Simulation summary

| crystal | system | method | remark | result |
|---|---|---|---|---|
| gaseous GeOBr2 | name: dibromooxogermanium | CCSD(T)//ωB97X-D3(BJ) | - | vertical ionization energy 10.66 eV |
| gaseous WCl2(NH2) | name: amidodichlorotungsten | B2GP-PLYP-D3(BJ)//ωB97X-D3(BJ) | not checked against measurements | vertical ionization energy 7.87 eV; EA_v 1.04 eV |
| gaseous ZrCp2Cl | name: chlorobis(cyclopentadienyl)zirconium | ωB97M-V//ωB97X-D3(BJ) | not checked against measurements | vertical ionization energy 6.11 eV; adiabatic IP 6.11 eV; EA_v 0.29 eV |
| gaseous MoCp(CO)2(NO) | name: dicarbonyl(cyclopentadienyl)(nitrosyl)molybdenum | PBE0-D3(BJ)//ωB97X-D3(BJ) | not checked against measurements; the double hybrid and the other functionals disagree | vertical ionization energy 7.83 eV; adiabatic IP 7.59 eV |
| gaseous Cu(CO)2 | name: dicarbonylcopper | B2GP-PLYP-D3(BJ)//ωB97X-D3(BJ) | not checked against measurements | vertical ionization energy 6.06 eV; adiabatic IP 5.99 eV; EA_v 0.76 eV; EA (adiabatic) 0.92 eV; VDE (anion) 0.96 eV |
| gaseous SiF2(NMe2) | name: (dimethylamido)difluorosilicon | ωB97M-V//ωB97X-D3(BJ) | not checked against measurements | vertical ionization energy 8.17 eV; adiabatic IP 7.01 eV; EA_v 0.96 eV; EA (adiabatic) 1.88 eV; VDE (anion) 2.73 eV |
| gaseous HfCp(OH)3 | name: (cyclopentadienyl)trihydroxohafnium | PBE0-D3(BJ)//ωB97X-D3(BJ) | not checked against measurements | vertical ionization energy 8.91 eV; adiabatic IP 8.19 eV |
| gaseous S(NH2)2 | name: diamidosulfur | PBE0-D3(BJ)//ωB97X-D3(BJ) | not checked against measurements | vertical ionization energy 9.02 eV; adiabatic IP 7.93 eV |